At the HSE06 level, orthorhombic InGa₃PSb₃ [Amm2, No. 38] (-1.5% biaxial strain parallel to (100)) shows a calculated band gap of 0.62 eV.
According to HISS, monoclinic intermetallic Ni₃Zn₂PtCu₉ [Cm, No. 8] has a calculated band gap of 0.00 eV.
At the r2SCAN level, orthorhombic barium titanium antimonide BaTiSb₂ [Cmcm, No. 63] shows a calculated band gap of 0.00 eV.
According to HSE06, orthorhombic rubidium silver phosphide Rb₂AgP [Cmcm, No. 63] has a calculated band gap of 1.84 eV.
According to r2SCAN, monoclinic tantalum niobium sulfide TaNbS₅ [Pm, No. 6] has a calculated band gap of 0.00 eV.
According to HSE06, orthorhombic intermetallic Fe₄Co₂PdNi [Amm2, No. 38] has a calculated band gap of 0.00 eV.
According to HSE06, orthorhombic hafnium aluminum oxide Hf₂AlO₅ [Cmcm, No. 63] has a calculated band gap of 0.00 eV.
At the LDA level, Ta5Cr2 [R-3m] (on the lattice of Ta5Mo2) shows a calculated band gap of 0.00 eV.
At the HSE03 level, trigonal BaGe₄O₉ [P321, No. 150] (ε_biax = +1.6% in the (112̄0) plane, all other strains zero) shows a calculated band gap of 4.74 eV.
At the HSE06 level, hexagonal titanium telluride Ti₂Te [P6₃/mmc, No. 194] shows a calculated band gap of 0.00 eV.
At the PBEsol level, monoclinic intermetallic Nb₆W [C2/m, No. 12] shows a calculated band gap of 0.00 eV.
According to HSE06, Zr4Si5Ge3 [Cm] has a calculated band gap of 0.00 eV.
At the optB86b-vdW level, hexagonal Sr₃Ta₂O₃S₄ [P6₃, No. 173] (cell parameters taken from Ba₃Ta₂O₃S₄) shows a calculated band gap of 0.00 eV.
According to r2SCAN, tetragonal CsCoC₄O₄ [I4̄, No. 82] (ε_biax = -1.5% in the (001) plane, all other strains zero) has a calculated band gap of 4.03 eV.
According to GW (G0W0@r2SCAN), rhombohedral Ge₂S₃H₂ [R3̄, No. 148] (-0.75% biaxial strain parallel to (0001)) has a calculated band gap of 4.53 eV.
At the PBEsol level, orthorhombic strontium gallium selenide Sr₂Ga₂Se₅ [Ima2, No. 46] (cell parameters taken from Sr₂In₂Se₅) (remark: doubtful: the gap is so narrow that the bands may be crossed or inverted) shows a calculated band gap of 0.02 eV.
According to PBEsol+DMFT, rhombohedral titanium oxide Ti₃O [R32, No. 155] has a calculated band gap of 0.00 eV.
According to r2SCAN+D3(BJ), monoclinic Se₂S [C2, No. 5] has a calculated band gap of 1.52 eV.
According to HISS, monoclinic intermetallic MnAu₃Mg [P2₁/m, No. 11] (cell parameters taken from MnAu₃Al) has a calculated band gap of 0.00 eV.
According to DD-RSH-CAM, cubic LiBC₄N₄ [P4̄3m, No. 215] has a calculated band gap of 10.86 eV.
According to HSE06, tetragonal intermetallic Hf₅RhRu₄ [P4/mmm, No. 123] has a calculated band gap of 0.00 eV.
At the PBEsol level, orthorhombic intermetallic Fe₆Co₂Pt₃Ni [Amm2, No. 38] (+2.25% biaxial strain parallel to (100)) shows a calculated band gap of 0.00 eV.
According to HLE17, Ag3SO4F [P-43m] (-1.2% biaxial strain in the (001) plane) has a calculated band gap of 2.74 eV.
According to HSE06, rhombohedral RbCd₄P₂Sb [R3̄m, No. 166] has a calculated band gap of 0.31 eV.
According to rev-vdW-DF2, marcasite-type FeSe₂ [Pnnm, No. 58] has a calculated band gap of 0.31 eV. Experiment gives FeSe2 (Pnnm) a band gap of 0.9 eV.
According to rVV10, C20H12F2N4O4 [Cc] (remark: doubtful: the cells may differ in a second way, such as a distortion that only some of them made, so their differences needn't come from the stated change) has a calculated band gap of 1.28 eV.
According to HSE06, monoclinic strontium gold oxide SrAuO₂ [C2/m, No. 12] (uniaxial strain ε = -1% along [010]) (remark: doubtful: the k-points may have missed a band edge, or a crossing of bands) has a calculated band gap of 3.03 eV.
At the HSE06 level, orthorhombic intermetallic MnAuNiAl [Pmmm, No. 47] (remark: not the ground state; doubtful: it relaxed to a cell whose proportions differ from the given one's by over 8%) shows a calculated band gap of 0.00 eV.
At the HSE06 level, monoclinic intermetallic Au₃Ni₄In₂ [C2/m, No. 12] (ε_biax = +2% in the (001) plane, all other strains zero) shows a calculated band gap of 0.00 eV.
At the M11 level, triclinic C₈H₁₀N₂Se₆ [P1, No. 1] (remark: doubtful) shows a calculated band gap of 3.98 eV.
At the HSE06+D3 level, monoclinic GeH₃BCl₅NSi [P2₁/m, No. 11] (pressure: 1 GPa) shows a calculated band gap of 6.21 eV.
At the TASK level, tetragonal BaSr₂MgBi₂O [I4mm, No. 107] shows a calculated band gap of 1.33 eV.